Calculated properties

Calculations on carbon trapped by the nitrogen vacancy in cubic tungsten mononitride (space group Pm-3m, no. 221) (C coordinated by 4 W) with DFT-r2SCAN (remark: not checked against measurements) yield a binding energy of interstitial C to the vacancy (positive if they attract, without zero-point energy) of 1.09 eV and a binding energy of interstitial C to the vacancy (positive if they attract, with zero-point energy) of 1.09 eV.
Calculations on carbon trapped by the nitrogen vacancy in trigonal divanadium nitride (space group P-31m, no. 162) (energetically most favorable N site, C adjacent to 6 V) with r²SCAN+rVV10 on rescaled r²SCAN geometries (remark: not checked against measurements; the lowest interstitial has a host atom off its site, which may take a high barrier to reach; in the undisturbed crystal it would dissolve less, bind to vacancies more strongly and perhaps move faster) yield a binding energy of interstitial C to the vacancy (positive if they attract, without zero-point energy) of 2.23 eV and a binding energy of interstitial C to the vacancy (positive if they attract, with zero-point energy from r2SCAN) of 2.23 eV.
With PBEsol on rescaled r²SCAN geometries, we obtain for carbon trapped by the tantalum vacancy in hexagonal tantalum diboride (space group P6/mmm, no. 191) (C with 3 B in its coordination shell, host B pushed out of the lattice sites) (remark: not checked against measurements; the real crystal is probably full of vacancies, unlike this ideal one) a binding energy of interstitial C to the vacancy (positive if they attract, without zero-point energy) of 1.23 eV and a binding energy of interstitial C to the vacancy (positive if they attract, with zero-point energy from r2SCAN) of 1.23 eV.